| Crystal | System | Functional | Remark | Result |
|---|---|---|---|---|
| gas-phase reaction Zn(vinyl)2 → ZnH(vinyl) + C2H2 | - | CCSD(T)//PBE0-D3(BJ) | not checked against measurements | enthalpy of activation at 298 K (one step) 235.9 kJ/mol |
| the gas-phase reaction Al(NMe2)3 + H2S → Al(NMe2)2(SH) + HNMe2 | - | CCSD(T)//PBE0-D3(BJ) | not checked against measurements; the reactants first form a complex; the barrier from the reactants' complex may be much higher | enthalpy of activation at 298 K (one step, relative to separated reactants) -6.1 kJ/mol |
| gas-phase reaction Sc(OiPr)3 → Sc(OH)(OiPr)2 + propene | - | CCSD(T)//PBE0-D3(BJ) | not checked against measurements | enthalpy of activation at 298 K (one step) 280.0 kJ/mol |
| the gas-phase reaction WO2I2 + SiH4 → WO2HI + SiH3I | - | ωB97M(2)//PBE0-D3(BJ) | not checked against measurements | enthalpy of activation at 298 K (one step, relative to separated reactants) 114.7 kJ/mol |
| gas-phase reaction MoOF4 + cyclo[CH2SiH2CH2SiH2] → MoO(CH2SiH2CH2SiH2F)F3 | second reactant: a molecular model of a carbosilane ring of two Si; surface modeled: a low-k organosilicate | ωB97M-V//ωB97X-D3(BJ) (ωB97X-V for some structures) | not checked against measurements | enthalpy of the singlet transition state relative to the separated reactants at 298 K 83.5 kJ/mol |
| gas-phase protolysis Pt(MeCp)(CH3)3 + HN(CH3)2 → Pt(N(CH3)2)(MeCp)(CH3)2 + CH4 | - | PW6B95-D3(BJ)//ωB97X-D3(BJ) | the same calculation in ωB97M-V missed its lab check on activation energies | enthalpy of the singlet transition state relative to the separated reactants at 298 K 184.8 kJ/mol |
| gas-phase reaction HfCp2Cl2 + Si(OH)2(OSiH3)2 → Hf(OSi(OH)(OSiH3)2)CpCl2 + CpH | second reactant: a molecular model of a geminal silanol; surface modeled: silica | ωB97M-V//ωB97X-D3(BJ) | not checked against measurements | enthalpy of the singlet transition state relative to the separated reactants at 298 K 38.2 kJ/mol |
| gas-phase reaction SiH2Cl2 + H2O → SiH2Cl(OH) + HCl | - | PBE0-D3(BJ) | not checked against measurements; the barrier from the reactants' complex may be much higher | enthalpy of activation at 298 K (one step, relative to separated reactants) 49.8 kJ/mol; single-step activation entropy from isolated reactants at T = 298 K, p = 1 bar -147 J/(mol K) |
| gas-phase reaction Al(OMe)3 → AlH(OMe)2 + HCHO | - | PBE0-D3(BJ) | not checked against measurements; the saddle lies below the separated products | enthalpy of activation at 298 K (one step) 195.7 kJ/mol; molar entropy of activation for one step at 298 K and 1 bar 7 J/(mol K) |
| gas-phase reaction InMe2(NHtBu) → InMe2(NH2) + Me2C=CH2 | - | ωB97M(2)//PBE0-D3(BJ) | not checked against measurements | enthalpy of activation at 298 K (one step) 274.3 kJ/mol |
| gas-phase reaction TiCl3(StBu) → TiCl3(SH) + Me2C=CH2 | - | ωB97M(2)//ωB97M-V | not checked against measurements; a lower saddle may have been missed | enthalpy of activation at 298 K (one step) 146.7 kJ/mol |
| abstraction reaction ZnCl2 + SiCl3 → ZnCl + SiCl4 in the gas phase | - | PW6B95-D3(BJ)//ωB97X-D3(BJ) | the same calculation in ωB97M-V missed its lab check on activation energies | enthalpy of activation at 298 K (doublet pathway, from separated reactants) 7.5 kJ/mol |